{"formula": "trigonal AlMo2B3O9", "sg": "P-3c1, No. 165", "xc": "r²SCAN+U", "site magnetic moment (max.) [μB]": 1.81, "saturation magnetisation μ_0M_s [T]": 0.00, "energy gain of the FM state over the most stable alternative spin configuration [meV per magnetic atom]": -8}
{"formula": "CuAlO(AsO4)", "sg": "Pnma", "xc": "r²SCAN+U", "site magnetic moment (max.) [μB]": 0.72, "saturation magnetisation μ_0M_s [T]": 0.00, "energy gain of the FM state over the most stable alternative spin configuration [meV per magnetic atom]": -1}
{"formula": "monoclinic SnNiSb2S6", "sg": "C2/m, No. 12", "xc": "r²SCAN+rVV10", "site magnetic moment (max.) [μB]": 1.35, "saturation magnetisation μ_0M_s [T]": 0.00, "energy gain of the FM state over the most stable alternative spin configuration [meV per magnetic atom]": -46}
{"formula": "MnFe2IrO6", "sg": "C2/m", "xc": "r²SCAN+U", "site magnetic moment (max.) [μB]": 3.74, "saturation magnetisation μ_0M_s [T]": 0.00, "spin polarization ratio at the Fermi energy (absolute value) [%]": 0.00}
{"formula": "orthorhombic CoBa4S5", "sg": "Pnma, No. 62", "xc": "r2SCAN", "site magnetic moment (max.) [μB]": 2.29, "saturation magnetisation μ_0M_s [T]": 0.00, "energy gain of the FM state over the most stable alternative spin configuration [meV per magnetic atom]": -29}
{"formula": "MnGeSi2N5", "sg": "P21/m", "xc": "r2SCAN", "site magnetic moment (max.) [μB]": 3.17, "saturation magnetisation μ_0M_s [T]": 0.00, "energy gain of the FM state over the most stable alternative spin configuration [meV per magnetic atom]": -104}
{"formula": "rhombohedral TiMgLuH7", "sg": "R-3m, No. 166", "xc": "r²SCAN+rVV10", "site magnetic moment (max.) [μB]": 0.65, "saturation magnetisation μ_0M_s [T]": 0.00, "spin polarization ratio at the Fermi energy (absolute value) [%]": 0.00, "energy gain of the FM state over the most stable alternative spin configuration [meV per magnetic atom]": -28.5}
{"formula": "BaV3Rh5", "sg": "Cmcm", "xc": "r2SCAN", "site magnetic moment (max.) [μB]": 0.09, "saturation magnetisation μ_0M_s [T]": 0.00, "spin polarization ratio at the Fermi energy (absolute value) [%]": 0.00, "energy gain of the FM state over the most stable alternative spin configuration [meV per magnetic atom]": -41}
{"formula": "tetragonal GaCuTi6", "sg": "I4/mmm, No. 139", "xc": "r2SCAN", "site magnetic moment (max.) [μB]": 1.00, "saturation magnetisation μ_0M_s [T]": 0.00, "spin polarization ratio at the Fermi energy (absolute value) [%]": 2, "energy gain of the FM state over the most stable alternative spin configuration [meV per magnetic atom]": -48}
{"formula": "MoFeBe", "sg": "Imma", "xc": "r2SCAN", "site magnetic moment (max.) [μB]": 2.20, "saturation magnetisation μ_0M_s [T]": 0.73, "spin polarization ratio at the Fermi energy (absolute value) [%]": 2, "energy gain of the FM state over the most stable alternative spin configuration [meV per magnetic atom]": 42}
{"formula": "rhombohedral ReFeMg2O6", "sg": "R3, No. 146", "xc": "r²SCAN+U", "site magnetic moment (max.) [μB]": 3.84, "saturation magnetisation μ_0M_s [T]": 0.34, "spin polarization ratio at the Fermi energy (absolute value) [%]": 100, "energy gain of the FM state over the most stable alternative spin configuration [meV per magnetic atom]": 53}
{"formula": "monoclinic CoMnGe2", "sg": "C2/m, No. 12", "xc": "r2SCAN", "site magnetic moment (max.) [μB]": 3.12, "saturation magnetisation μ_0M_s [T]": 0.00, "spin polarization ratio at the Fermi energy (absolute value) [%]": 0.00, "energy gain of the FM state over the most stable alternative spin configuration [meV per magnetic atom]": -10}